Calculated properties

| compound | symmetry | theory | average volume per atom [Å³/atom] |
|---|---|---|---|
| Ba$_{2}$In$_{2}$Sn$_{5}$ | P4/mmm | r²SCAN | 31.1 |
| RaNiH$_{4}$ | Cmcm | r²SCAN | 12.3 |